1. ordered ZrS1.5Se0.5, freestanding sheet: r²SCAN formation enthalpy -1.74 eV/atom